Computed values

HfGe3O8 (space group Cmmm) by r²SCAN => incompressibility 243 GPa
Sc2RuPd (space group P4/mmm) by r²SCAN => incompressibility 137 GPa
KAsTe₂ (space group R3m, no. 160) by PBEsol => incompressibility 32 GPa
NbMoNiAl (space group F-43m, no. 216) by PET-OMat-S (machine-learned potential) => incompressibility 175 GPa
Zr₃MoIr₂ (space group Cmmm, no. 65) by PET-MAD-S 1.6 (machine-learned potential) => incompressibility 155 GPa
BaAgAl2Si (space group Imm2) by PBEsol => incompressibility 67 GPa
TiVSi₂ (space group Pmc2₁, no. 26) by PBEsol => incompressibility 171 GPa
WMoIrRh (space group Pmmm, no. 47) by PET-OMat-S (machine-learned potential) => incompressibility 297 GPa
RbMgInBr₆ (space group P312, no. 149) by PBEsol => incompressibility 14 GPa
ordered Sn₀.₃₇₅Ge₀.₂₅Si₀.₃₇₅ (space group Cm, no. 8) by PBEsol => incompressibility 62 GPa
half-Heusler LiCdP by PBEsol => incompressibility 60 GPa
ordered BaGa₀.₅Al₀.₅ (space group R3m, no. 160) by PBEsol => incompressibility 18 GPa